Q: What does HSE06 ΔSCF on r2SCAN+rVV10 geometries give for a Xe atom (bonded to 2 F) of intact adsorbed XeF2 on anatase TiO2(001) hydroxylated to 4.7 terminal OH groups/nm² (θ = 0.78 nm⁻²) (remark: not checked against measurements; the real surface's full reconstruction is left out; at best metastable, as a reacted form is lower; less sure, as electrons probably drifted into a level that the hole pulls down)?
A: The Xe 3d5/2 core-level shift with respect to Xe bound to 2 F atoms in gaseous XeF2 is -1.28 eV.